Crystal & System & Theory & Remark & Result \\
\hline
water-solvated [TiCl(OH)$_{2}$(H$_{2}$O)$_{3}$] complex & doublet state, octahedral geometry & B3LYP-D4/C-PCM with no outer waters & - & O-H bond length of the most positive H 0.971 Å; zero-point energy 259.7 kJ/mol; coordination number of Ti 6 \\
a-Si$_{2}$N$_{2}$O slab carrying 1.7 NH$_{2}$, 3.4 OH and 3.4 NH per nm² of surface & etch step (*N)(*O)2Si(NH2) + HCl(g) → (*O)2SiCl(NH2) + *NH (HCl breaking the Si-N back bond), fourfold-coordinated Si, initially 1.63/1.64 Å from its O neighbors and 1.71/1.72 Å from its N neighbors, 1.72 Å bond dissociates, 1.18 nm² simulation cell & rev-vdW-DF2//r2SCAN+rVV10 & r2SCAN+rVV10 missed its lab check on barriers; its edge-sharing tetrahedra may be unusually reactive; one patch of a glass that a learned potential made; one site of one small amorphous model; the surface is metastable, as it has a lower form & transition-state energy (relative to the separated reactants) 0.53 eV; reverse barrier (from an intermediate) 0.74 eV \\
intermediate in the aqueous cleavage of the Si-Si bond of Si(SiH3)2F-SiH3 (a cluster model of silicon) by acid hydrolysis with H3O⁺ & 3 further explicit waters, etchant at 1 mol/L, associative path; at this point: adduct & ωB97M-V/SMD//B3LYP-D4 & a structure keeps a stray imaginary mode & Si-Si Wiberg bond order (bond to the leaving group) 0.97; intrinsic atomic orbital charge on the central Si 0.46 e; intrinsic atomic orbital charge on the leaving Si 0.42 e; Si-O Wiberg bond order (new bond) 0.34 \\
α-cristobalite SiO$_{2}$(101) surface with 4.9 NH$_{2}$ groups per nm² & etch step (*O)3Si(NH2) + HF(g) + NH3(g) → (*O)3SiF + NH3(g) + NH3(g) (HF replacing NH2, with NH3 as the proton's relay), 1.63 nm² supercell & r2SCAN+rVV10 & the surface is metastable, as it has a lower form & highest occupied level of the slab (before the step, relative to vacuum) -5.93 eV; lowest unoccupied level of the slab (before the step, relative to vacuum) -0.50 eV; highest occupied level of the slab (after the step, with any gaseous product gone, relative to vacuum) -5.85 eV; lowest unoccupied level of the slab (after the step, with any gaseous product gone, relative to vacuum) -0.60 eV \\